First-principles data

Calculations on the reaction TaCl5 → TaCl4* + Cl* at a full inhibitor layer of (dimethylamino)trimethylsilane (bound by SiMe3(NMe2) → SiC5H14N* + ½ H2; 2.0 per nm²), less one molecule per cell, on bare W(110) surface (1.48 nm² cell, gas at 10 Pa) with transition-state theory on r2SCAN+rVV10 (remark: not checked against measurements; the product can fall back, so it assumes a further step that takes 1 s; with estimated vibrations) yield a log10(net TOF / s⁻¹) at 250 °C, without competing reactions of 3.1, a log10(net TOF / s⁻¹) at 400 °C, without competing reactions of 2.4 and a log10(net TOF / s⁻¹) at 550 °C, without competing reactions of 2.0.
Calculations on the recoil ejection of SiCl from the surface of Cl-modified (100) Si (2×1 reconstruction, starting termination of one H per dimer atom, 3.4 Cl-for-H substitutions per nm²) (kick along the outward normal to the group SiCl as a whole, which has 3 Si-Si bonds to the surface and whose Si lies 1.96 Å below the highest atom, 1.18 nm² cell at 0 K, one trajectory after a recoil of 10.13 eV) with r2SCAN molecular dynamics yield a restoring force on SiCl at 9.46 fs of 3.53 eV/Å, a restoring force on SiCl at 19.61 fs of 4.85 eV/Å, a restoring force on SiCl at 32.69 fs of 3.81 eV/Å, a restoring force on SiCl at 47.8 fs of 1.93 eV/Å, a restoring force on SiCl at 65.4 fs of 1.69 eV/Å and a restoring force on SiCl at 85.2 fs of 1.22 eV/Å.
Calculations on the CsCl-type NiAl(110) / about 5 Å of melt-quenched TaN / CsCl-type NiAl(110) junction (the lowest in energy of 3 small samples, listed from the bottom up, close-packed rows parallel) with LAK + Landauer transport (remark: the same calculation in r2SCAN missed its lab check on sharp joins of pure metals; a learned potential made the glass; the film has reacted with the leads) yield an area-normalized resistance of 2.92 fΩ m², a mean electron reflectance of 74.9 % and a specific Landauer conductance (per unit area) of 0.2569 ×10¹⁵ S/m².
Calculations on a Zn atom (neighbours O at 1.89, 1.95, 2.00 and 2.01 Å; nearest metal Zn at 2.97 Å; 3.65 Å from the defect) at an O vacancy (charge +2; the missing O was bonded to 1 In, 1 Ga and 1 Zn; nearest metals Zn at 1.7 Å, In at 2.3 Å, Ga at 2.3 Å, Ga at 3.3 Å and Zn at 3.5 Å) in low-density non-crystalline InGaZnO4 (mass density 4.75 g/cm³) with r2SCAN (remark: not checked against measurements; a learned potential made the glass; without the cell's charged background, about 0.2 eV higher per unit of positive charge; with the core hole its sign may differ) yield an initial-state chemical shift of the Zn 1s binding energy from its mean in the defect-free film of -0.04 eV and a change in the atom's initial-state Zn 1s binding energy on introducing the defect of 0.57 eV.
With r2SCAN+rVV10, we obtain for Hf(OMe)4 adsorbed on hydroxylated monoclinic HfO2(-111), with 2.3 terminal OH and 2.3 bridging OH per nm² (coverage 0.76 per nm², intact) (remark: a bond of the surface opens) a net Bader charge of the adsorbate of 0.01 e and an adsorption-induced vacuum level shift of -0.65 eV.
With LAK on r2SCAN geometries, we obtain for an O atom (bonded to 2 In and 1 Zn at 2.08 to 2.14 Å) in amorphous In-Zn oxide (In:Zn = 1:3) (defect-free, quenched sample 4) (remark: such values missed their lab check; a learned potential made the glass) a NQCC C_Q for ¹⁷O of 4.04 MHz.
Calculations on the reaction O-H* + Ru(acac)2(CO)2 → O-Ru(acac)(CO)2* + Hacac (Ru(acac)2(CO)2 = bis(acetylacetonato)dicarbonylruthenium) at a full inhibitor layer of bis(dimethylamino)dimethylsilane (bound by SiMe2(NMe2)2 + H* → SiC4H12N* + C2H7N; 2.1 per nm²) on amorphous SiO2 with 4.1×10¹⁴ OH/cm² (1.45 nm² cell, gas at 10 Pa) with transition-state theory on HSE06-D3(BJ)//r2SCAN+rVV10 (remark: not checked against measurements; a structure isn't fully relaxed; from a constrained structure, not a true saddle; one patch of a glass that a learned potential made; the slab has a lower form; the top may be a constrained point on the way into the layer; with estimated vibrations) yield a log10(net TOF / s⁻¹) at 150 °C, without competing reactions of -25.1, a log10(net TOF / s⁻¹) at 250 °C, without competing reactions of -21.1 and a log10(net TOF / s⁻¹) at 350 °C, without competing reactions of -18.3.
With DD-RSH-CAM, we obtain for As-site Cl in cubic BAs a zero-phonon line energy E_ZPL for capture of an electron by the defect with charge +1 of 0.99 eV, a reorganization energy for electron capture by the q = +1 defect of 0.08 eV, an avg. phonon energy (e⁻ capture at q = +1) of 52 meV, a Huang–Rhys factor (lower bound) for electron capture in the +1 charge state of 1.6, a classical energy barrier to non-radiative electron capture by the defect in charge state +1 of 2.44 eV and a luminescence peak if a centre of charge +1 captures an electron radiatively of 0.91 eV.
Calculations on Fe2P-type Pd2Ge (r2SCAN structure) with LAK + Boltzmann transport with a constant relaxation time (remark: the same calculation in r2SCAN missed its lab check on Hall coefficients for a constant mean free path; the mean Hall coefficient's sign depends on the scattering that is assumed) yield an ordinary R_H (B ∥ a, B → 0, 295 K) of 1.98 ×10⁻¹⁰ m³/C, an initial slope dρ_H/dB of the ordinary Hall resistivity at 295 K for B ∥ c (negative if electron-like) of -4.84 ×10⁻¹⁰ m³/C and a low-field ordinary Hall constant at 295 K, averaged over field directions (positive if hole-like) of -0.291 ×10⁻¹⁰ m³/C.
Calculations on substitutional Si on Ni sites at the Σ11 (113)[1-10] symmetric tilt grain boundary of fluorite-type NiSi2 (one antisite atom per 0.72 nm²) with RPBE (remark: not checked against measurements) yield a segregation energy at the free surface minus that at the interface per antisite atom (both negative if bound), for the most stable site on either fracture surface of -0.93 eV.
Calculations on an O atom (bonded to 3 In and 1 Ga; 2.45 Å from the defect) at an O vacancy (charge 0; the missing O was bonded to 3 In; nearest metals In at 1.7 Å, In at 1.9 Å, In at 2.3 Å, In at 3.1 Å and Ga at 3.3 Å) in amorphous phase of In-Ga-Zn-O with 2:1:1 cation stoichiometry with HSE06 on r2SCAN geometries (remark: such values missed their lab check; a learned potential made the glass) yield a NQCC C_Q for ¹⁷O of 2.63 MHz.
With HSE06, we obtain for an isolated Sb adatom on free-standing single-layer antimonene (β phase) (remark: depends on the cell's size; not checked against measurements) a binding energy of the free neutral atom to the sheet (positive if bound) of 1.23 eV.
Calculations on an ordered monolayer of the phosphonic acid C4H11O3P (R-PO(OH)2 → RPO3H* + ½ H2, R = butyl) on bare TiN(100) surface (3.74 molecules per nm², 1 per cell) with optB88-vdW on rev-vdW-DF2 geometries (remark: not checked against measurements) yield an energy change per molecule on reaction of the gas with the uncoated surface (negative if energy is released) of -3.62 eV.
With PBE0-D3(BJ)//ωB97X-D3(BJ), we obtain for the gas-phase electron-impact dissociative ionization Zr(SiH3)Cl3 + e⁻ → SiH3⁺ + ZrCl3 + 2e⁻ (remark: not checked against measurements) a thermochemical threshold at 0 K of 10.54 eV.
Calculations on an O atom (in OH; bonded to H, and to 3 Cu of the surface) of reacted H2O2 (split into 2 × OH (on Cu)) on pristine Cu(111) (coverage 1.14 per nm²) with r2SCAN+rVV10 (remark: other products may be lower) yield an interatomic distance between bonded O and H atoms of 0.96 Å, a shortest O–Cu bond length to the surface of 1.98 Å, a d_max(O–Cu) to the surface of 2.00 Å and a height z (z = 0 at the top heavy atom of the adsorbate-free surface) of 1.3 Å.
Calculations on cubic (B1) Al0.67Sc0.33N with 6.25% Mg on the cation sublattice and 2.08% compensating vacancies on the N sublattice (stress-free, one quasi-random Al29Sc16Mg3N47 cell) with r2SCAN+rVV10 yield an effective coordination number (ECN) of N of 5.7 and a mean N bond length of 2.097 Å.
Calculations on the gas-phase reaction Ru2F10 → 2 RuF5 with PBE0-D3(BJ) (remark: not checked against measurements; a ground state's spin is unsure) yield a dissociation enthalpy ΔH_diss at 298 K of 175.0 kJ mol⁻¹ and a reaction entropy change, ΔS_r, at 298 K and 1 bar of 222 J/(mol K).
With rev-vdW-DF2 on r2SCAN+rVV10 geometries, we obtain for the reaction Si-H + HBr → Si-Br + H2 of one molecule with one Si-H bond in a-SiN:H with 20 at.% H (Si44N62H26 model) (mean over 3 typical bonds) (remark: the same calculation in r2SCAN+rVV10 missed its lab check on reaction energies; the glass is a bond-switching model; many such bonds gave no path) an E_products − E_reactants (free molecule and empty glass as reactants, byproduct removed to the gas phase) of 0.03 eV.
With transition-state theory on r2SCAN+rVV10, we obtain for (dimethylamino)trimethylsilane adsorbed on NH2/NH-terminated amorphous Si3N4 (4.3 NH2/nm², 4.3 NH/nm²) (1.16 nm² cell, gas at 10 Pa) (remark: not checked against measurements; one patch of a glass that a learned potential made; the slab has a lower form) a base-10 logarithm of the equilibrium fractional coverage of the intact adsorbate at 250 °C, without reactions of -7.7.
Calculations on the gas-phase EI fragmentation pathway SnH3F + e⁻ → SnH2F + H⁺ + 2e⁻ with PBE0-D3(BJ)//ωB97X-D3(BJ) (remark: not checked against measurements) yield a thermochemical threshold at 0 K of 16.70 eV.
With PBEsol, we obtain for the (-401) twin boundary in β-Ga2O3 (remark: from thin grains and few k-points, so it can be tenths of an eV off; the two grains' band edges are offset, which narrows the gap) a topmost occupied level with respect to the bulk VBM of 0.25 eV and a lowest unoccupied level measured from the bulk CBM of -0.06 eV.
With rev-vdW-DF2, we obtain for adsorbed H2 on Mo(110) with preadsorbed O at 8.0 atoms/nm² (1.12 nm² cell) (remark: this method missed its lab check on clean surfaces; it may split as it lands; it binds differently on the clean surface) a change in adsorbate binding energy from the clean surface (positive = weakened, negative = strengthened) of 0.33 eV.
Calculations on single vanadium adatom on a suspended pristine graphene membrane with RPBE on r2SCAN+rVV10 geometries (remark: the same calculation in r2SCAN+rVV10 missed its lab check) yield a −ΔE_ads at the most stable site, relative to the free atom of 0.66 eV and a relative energy of the permeation transition state (reference: isolated atom) of 5.41 eV.
Calculations on a free-standing (010) slab of monoclinic (P21/c) ZrO2 with 6 cation layers (with 2 HCl taken up on each face per 27 Å² cell) with r2SCAN+rVV10 (remark: not checked against measurements; sensitive to the arrangement of H; the k-mesh can miss a band edge) yield an energy from the valence band maximum to the vacuum level (average of both surfaces) of 7.93 eV, a depth of the conduction band minimum below the vacuum level, averaged over both faces of 4.37 eV and a calculated energy band gap (counting any surface states) of 3.56 eV.
With rev-vdW-DF2, we obtain for ZrAl3(112) surface [I4/mmm] (outer planes as cut: Al2/AlZr/Al2/AlZr at depths of 0.0/0.7/1.3/2.0 Å, axes: 4.0 × 4.0 × 17.3 Å) (remark: not checked against measurements) a surface formation energy (at mid-range chemical potentials) of 1.60 J/m^2, a surface formation energy (Al-poor limit) of 1.66 J/m^2 and a surface formation energy (Al-rich limit) of 1.55 J/m^2.
Calculations on the γ-line for a rigid shift of 1/2[1-10] on the (110) plane of BeTe [F-43m] with LDA on r2SCAN geometries (remark: not checked against measurements; the true top may lie between two points) yield a γ_usf, relaxed parallel as well as perpendicular to the slip plane of 1139 mJ/m².
With DD-RSH-CAM, we obtain for Y on Ga's site in GaAl7N8 [Cm] (an ordered alloy) a highest stable defect charge state of 1 e and a lowest thermodynamically stable charge state of 0.00 e.
Calculations on CH3CH2CH3* → CH3CH2CH2* + H* on Hf/N-terminated HfN(100) with harmonic transition-state theory on RPBE//rev-vdW-DF2 (remark: the program warned about an electronic state; the reactant is unbound in this method, so this means little) yield a log10(k_f/s⁻¹) at 200 °C of -1.7, a log10(k_f/s⁻¹) at 300 °C of 0.7 and a log10(k_f/s⁻¹) at 400 °C of 2.4.
Calculations on a C atom (bonded to 3 H and C) of intact adsorbed EtCOOH on bare C54-TiSi2(001) (coverage 0.64 per nm²) with r2SCAN ΔSCF on r2SCAN+rVV10 geometries (remark: its lab check passed, but had no case like this; the thin slab distorts; the surface is metastable, as it has a lower form; a bond of the surface opens) yield a C 1s core-level binding energy relative to E_F (calibrated against one experimental peak) of 285.40 eV.
Calculations on O-site C neighboring O-site C in bixbyite In2O3 (charge +4, C1 symmetry) with r2SCAN (remark: further local modes may be missing) yield a ⟨d(C–O)⟩ over 2 O neighbours of the defect C closest to O of 1.339 Å, a d(C–C) at the defect of 1.379 Å and a total spin moment m_spin of 0 Bohr magnetons.
With CCSD(T)//ωB97X-D3(BJ), we obtain for gaseous Co(acac) (name: (acetylacetonato)cobalt) (remark: not checked against measurements) an ionization energy without geometry relaxation of 6.72 eV, an adiabatic ionization energy of 6.52 eV, a vertical electron affinity of 0.38 eV and an adiabatic electron affinity (AEA) of 0.46 eV.
Calculations on the hydrolysis of the Si–C bond of Si(OSiH3)3-CH3 (a low-k organosilicate cluster model) in aqueous solution (3 further explicit waters, in pure water, associative path) with B3LYP-D4/C-PCM (remark: this method missed its lab check) yield a Gibbs free energy increase at 25 °C between the two points that define the ωB97M-V barrier of 221.9 kJ mol⁻¹.